Computed values

Within r²SCAN+rVV10, ZrO<sub>2</sub> in the tetragonal P42/nmc structure with Sm replacing 18.8% of the cations, charge-balanced by vacancies on 4.69% of the O sites (zero pressure, one Zr<sub>26</sub>Sm<sub>6</sub>O<sub>61</sub> SQS) (remark: the tetragonal cell is distorted, and is tetragonal only on average; nearer to cubic than to tetragonal) is found to have a Bader charge of Sm (average) of 2.21 e, a Bader charge of Zr (average) of 2.69 e and a Bader charge of O (average) of -1.36 e.
Within DFT (LDA), perovskite KTaO3 ((001) film at +3% biaxial strain, space group Amm2, pseudocubic axes a ≤ b, single domain at 0 K and fixed strain) (remark: the same calculation in r2SCAN+rVV10 missed its lab check; the cell is polar, so this may be a frozen ferroelectric's response; the soft mode is very sensitive to the pseudopotentials) is found to have a cross-plane relative permittivity ε<sub>r</sub> from the D–E chord between ±1 MV/cm of 33.2, an induced out-of-plane polarisation at a field of 1 MV/cm of 2.85 μC/cm² and an energy-storage density W at 1 MV/cm normal to the film of 1.43 J/cm³.
Within HSE06 on r²SCAN geometries, an O atom (bonded to 2 In and 1 Ga; 3.13 Å from the defect) at interstitial H (charge -1; as a hydroxyl; nearest metals Zn at 2.4 Å, Zn at 2.5 Å, In at 2.8 Å, In at 2.9 Å and In at 2.9 Å) in amorphous In-Ga-Zn-O (In:Ga:Zn = 2:2:1) (remark: such values missed their lab check; a learned potential made the glass; metals trap two of the electrons, and in HSE06 such forms are almost never as stable as charge +1; includes a lasting rearrangement of the glass) is found to have a ¹⁷O quadrupolar coupling constant C_Q of 4.16 MHz.
Mo/N-terminated β-Mo<sub>2</sub>N(001) with adsorbed CH<sub>2</sub>CHCCH was studied in detailed balance with unit sticking on RPBE//rev-vdW-DF2 (remark: the same calculation in rev-vdW-DF2 missed its lab check on binding energies; the program warned about an electronic state), where its lg(k<sub>des</sub>/s⁻¹) at T = 200 °C equals -4.3, its lg(k<sub>des</sub>/s⁻¹) at T = 300 °C equals -0.2 and its lg(k<sub>des</sub>/s⁻¹) at T = 400 °C equals 2.6.
Mo adatom on free-standing graphene with a divacancy was studied in HSE06+rVV10 on r²SCAN+rVV10 geometries (remark: not checked against measurements; leaving the opening costs more), where its energy barrier for passing through the monolayer from the landing site equals 1.59 eV.
gaseous ZrCl (name: zirconium monochloride) was studied in r²SCAN-D4//ωB97X-D3(BJ) (remark: a ground state's spin is unsure), where its IP_vert equals 6.79 eV.
Within PBE0-D3(BJ) on r²SCAN+rVV10 geometries, one H2O molecule in densified SiO<sub>2</sub> glass (single-cell bottleneck in a ring containing 7 silicon and 7 oxygen atoms, center-to-nearest-atom distance 2.16 Å in the pristine glass, closest approach 1.87 Å between H and O) (remark: not checked against measurements; the glass is a bond-switching model; a lower path may be missing) is found to have a permeation activation energy E<sub>P</sub> (maximum along the most favorable pathway through the glass, measured from the free gas) of 0.81 eV and a migration barrier from the lowest-energy site to the highest saddle point on the most favorable path through the glass of 1.16 eV.
Within LAK on r²SCAN geometries, an In atom (bonded to 5 O; 3.52 Å from the defect) at an O vacancy (charge +2; the missing O was bonded to 2 In and 2 Zn; nearest metals Zn at 2.5 Å, Zn at 2.5 Å, In at 2.5 Å, In at 3.0 Å and Zn at 3.1 Å) in amorphous In-Ga-Zn oxide (In:Ga:Zn = 2:1:3) (remark: such values missed their lab check, which had only other elements; a learned potential made the glass) is found to have a quadrupole coupling constant C_Q of ¹¹⁵In of -158 MHz.
Within r²SCAN + Landauer transport, interstitially dissolved carbon at the asymmetric 86° boundary between (8 -9 1 5) and (4 -3 -1 -15) facing planes in hcp ruthenium (MLIP stability rank 71/84 (rank 1 most stable), solute coverage 0.97 atoms/nm²) (remark: this method missed its lab check on pure metals' clean boundaries) is found to have a solute-induced increase in specific grain boundary resistance of 0.033 fΩ m², a specific resistance of 0.847 fΩ m², a ⟨R⟩ for electrons impinging from the (8 -9 1 5) grain of 55.3 %, a ⟨R⟩ for electrons impinging from the (4 -3 -1 -15) grain of 61.0 % and a G/A (Landauer) of 0.6866 ×10¹⁵ S/m².
Within ωB97X-D3(BJ), the gas-phase protolysis BBr3 + HCOOH → BBr2OCHO + HBr is found to have an interatomic distance R(B-O) of the newly created bond in the first product of 1.36 Å, a Mayer's bond order for the new boron-oxygen bond in the first-listed product of 1.40, a Hirshfeld charge q(B) in the first product of 0.19 e, a H-Br distance (new bond, second product) of 1.42 Å and a H-Br Mayer BO (bond formed, product 2) of 0.99.
Within r²SCAN with semicore states, an O atom (bonded to 2 Ga and 1 Zn at 1.84 to 1.91 Å) in amorphous InGaZnO4 (cooled at 270 K/ps) (defect-free, quenched sample 3) (remark: such values missed their lab check; a learned potential made the glass) is found to have a ¹⁷O quadrupolar coupling constant C_Q of 4.64 MHz.
Within HSE06 on r²SCAN+rVV10 geometries, a 4-layer stack of H-MoTe2 in AbA BaB AbA BaB stacking (stacking listed bottom to top, anions in uppercase) (remark: not checked against measurements) is found to have a calculated VBM–CBM gap of 1.31 eV.
a wurtzite-phase GaN(0001) film with top and bottom RhAl(110) electrodes shorted together (8-cation-layer film, RhAl (CsCl structure) strained to the film lattice, abrupt monodomain model, polarization pointing from the first layer to the last) was studied in r²SCAN+rVV10 (remark: not checked against measurements; the electrode is strained by up to 7.4%), where its local cation–anion polar displacement normal to the interface at cation plane 7 equals 0.65 Å and its local cation–anion polar displacement normal to the interface at cation plane 8 equals 0.69 Å.
the reaction cyclo[CH(SiH)CHCHCHCH]* → cyclo[CH(Si)CHCHCHCH]* + H* on Si-terminated hexagonal MoSi2(10-11) was studied in r²SCAN+rVV10//rev-vdW-DF2 (remark: not checked against measurements), where its reaction energy at infinite separation of the adsorbed species equals -0.58 eV.
Within DFT-r2SCAN, zinc blende AlN with Mg on 4.17% of the cation sites and Ta on 2.08% of the cation sites (stress-free, one quasi-random Al45Mg2TaN48 cell) (remark: not checked against measurements) is found to have an a of 4.394 Å.
Within DFT-HSE06, Ca/Hf co-substituted wurtzite AlN with cation-site fractions of 8.33% Ca and 8.33% Hf (zero pressure, one Al<sub>40</sub>Ca<sub>4</sub>Hf<sub>4</sub>N<sub>48</sub> SQS) (remark: not checked against measurements) is found to have an a of 3.206 Å and a c-axis lattice constant of 5.040 Å.
The reaction N-H* + HfI4 → N-HfI3* + HI on a-Si<sub>3</sub>N<sub>4</sub> surface bearing 4.3 NH<sub>2</sub> groups and 4.3 NH groups per nm² (1.16 nm² slab cell, gas phase at 10 Pa) was studied in transition-state theory on optB88-vdW//r²SCAN+rVV10 (remark: r2SCAN+rVV10 missed its lab check on sticking probabilities; includes a surface proton's move; its edge-sharing tetrahedra may be unusually reactive; one patch of a glass that a learned potential made; other bonds change too; the adsorbed by-product has given its proton to another atom; the slab has a lower form), where its log10 of the site-normalised net rate (s⁻¹) at 150 °C, parallel reactions not considered equals 0.7, its log10 of the site-normalised net rate (s⁻¹) at 250 °C, parallel reactions not considered equals 2.8, its log10 of the site-normalised net rate (s⁻¹) at 350 °C, parallel reactions not considered equals 3.7 and its log10 of the site-normalised net rate (s⁻¹) at 450 °C, parallel reactions not considered equals 3.9.
orthorhombic rhodium silicide in Pnma (0.2 at.% Rh-rich) was studied in RPBE + transition-state theory with r²SCAN vibrations (remark: the same calculation in r2SCAN missed its lab check on diffusion in compounds; a lower path may exist), where its activation energy for net-transport (non-tracer) diffusion of whole formula units along the a axis at 300 °C equals 2.03 eV, its log10[D<sub>f</sub>.u. (cm² s⁻¹)] for net mass transport, not tracer diffusion, at 100 °C, ∥ a equals -30.9, its log10[D<sub>f</sub>.u. (cm² s⁻¹)] for net mass transport, not tracer diffusion, at 300 °C, ∥ a equals -21.3 and its log10[D<sub>f</sub>.u. (cm² s⁻¹)] for net mass transport, not tracer diffusion, at 400 °C, ∥ a equals -18.7.
Within DFT-PBEsol, Hf-substituted perovskite SrTiO<sub>3</sub> (7 Hf on Ti sites per 8 formula units) (P-1, one SQS, σ<sub>ij</sub> = 0) (remark: not checked against measurements) is found to have a lowest optical phonon frequency ω(Γ) for the 40-atom cell with no LO-TO correction of 67 cm-1 and an ω<sub>max</sub>(Γ) (optical modes, 40-atom cell, no LO-TO splitting) of 820 cm-1.
The reaction Al-N + H2O → Al-OH + H-N of one molecule with one Al-N bond in non-crystalline Al<sub>3</sub>O<sub>3</sub>N (single site chosen for low TS energy, bond length: 1.87 Å, attacked Al coordination: 3 O + 1 N, leaving N coordination: 4 Al, angles to the bond at that N: 87°, 116°, 129°) was studied in transition-state theory on r²SCAN+rVV10 (remark: not checked against measurements; a learned potential made the glass; other bonds change too; may be several orders of magnitude too high; the search is unsure in glasses with a metal; rough, as the saddle's unstable mode wasn't resolved; the attacked bond doesn't fully break; no tunnelling or back reaction), where its log10 of the number of reactions per bond per second at 25 °C when equilibrated with the gas at 1 bar equals -0.4.
Within PBEsol on HSE06 geometries, B on Si's site next to interstitial Cr in diamond cubic Si in Fd-3m (charge +1, spin 2, about Cs symmetry, nucleus: Si with 4 Si at 2.36 to 2.42 Å and 1 Cr at 2.82 Å, 2.82 Å from the atom with the most spin, mean of 2 alike) (remark: the isotropic part lacks core polarization) is found to have an isotropic part of the ²⁹Si hyperfine tensor of -1.39 MHz and an axial spin-dipolar term b of the ²⁹Si A-tensor (A∥ = a<sub>iso</sub> + 2b) of -1.77 MHz.
a Si dangling bond (backed by three O) with added F near the interface of SiO2 on Si0.75Ge0.25(110) strained to Si (depth in a-SiO<sub>2</sub> = 4.3 Å, relative to interface 2) was studied in HISS (remark: one site in one model; the site was built around H, so may be tight; a lower structure may be missing; not checked against measurements), where its dissociation energy for release of a free F atom, defect charge q = 0 in both initial and final states equals 7.07 eV, its energy released on binding a free F atom when E<sub>F</sub> lies at the top of the Si<sub>0.75</sub>Ge<sub>0.25</sub> valence band equals 6.29 eV, its binding energy relative to an isolated F atom with the Fermi level at midgap of Si<sub>0.75</sub>Ge<sub>0.25</sub> (positive = bound) equals 6.86 eV and its BE w.r.t. free F atom (positive = bound, E<sub>F</sub> at Si<sub>0.75</sub>Ge<sub>0.25</sub> CB edge) equals 7.07 eV.
A fluorine-for-oxygen substitution adjacent to an oxygen-on-nitrogen antisite defect (FO–ON) in sinoite (disilicon dinitride oxide) (minimum-energy configuration at every charge state) was studied in DFT-HSE06 (remark: the pair may not be bound; not checked against measurements), where its relaxation volume at charge +2, Fermi level at the top of the valence band equals -5.0 Å^3, its defect relaxation volume in charge state +2 at E<sub>F</sub> = E<sub>CBM</sub> equals 13.5 Å^3, its ∂E^f/∂ε<sub>biax</sub>, (001) plane, tensile ε > 0, q = +2, E<sub>F</sub> = VBM equals 89 meV/% and its dE^f/dε under [100] uniaxial tension, charge state +2, E<sub>F</sub> = E<sub>V</sub> equals 74 meV/%.
Within r²SCAN+rVV10//rev-vdW-DF2, the reaction Ru(chd)(CO)3(g) + 2 [Al(CH3)2Cl]2(g) → RuAl2(s) + 2 Al(CH3)Cl2(g) + chd(g) + 3 CO(g) + 6 CH3(g) (chd: 1,3-cyclohexadiene) (remark: this method missed its lab check, putting depositions too far uphill) is found to have a ΔE<sub>el</sub> for the reaction of 13.70 eV, a ΔG<sub>rxn</sub> (200 °C, each gas at 1 bar) of 6.58 eV, a ΔG<sub>rxn</sub> (300 °C, each gas at 1 bar) of 5.27 eV and a ΔG<sub>rxn</sub> (400 °C, each gas at 1 bar) of 3.99 eV.